Simulation summary

C₂H₁₁N₂O₄P in P2₁/c, No. 14
functional: r²SCAN+rVV10
mean Bader basin volume (C): 7.8 Å³
mean Bader basin volume (H): 3.7 Å³
mean Bader basin volume (P): 2.9 Å³
mean Bader basin volume (O): 17.4 Å³
mean Bader basin volume (N): 13.2 Å³

Zr6RhPt in I4/mmm
functional: r2SCAN meta-GGA
mean Bader basin volume (Zr): 18.9 Å³
mean Bader basin volume (Rh): 23.2 Å³
mean Bader basin volume (Pt): 25.4 Å³